Computed values

Calculations on a PTi3(210) slab [P4_2/n, tetragonal] with r2SCAN yield a surface energy of 2.2 J/m^2.
Calculations on a Co2Fe8Ga(40-1) slab [C2/m, monoclinic] with r2SCAN yield a surface energy of 2.5 J/m^2.